r2SCAN+rVV10 run on tetragonal cesium tin iodide finished: mass density = 4.57 g/cm^3, decomposition energy (negative if stable) = 20 meV atom⁻¹, E_coh = 2.77 eV atom⁻¹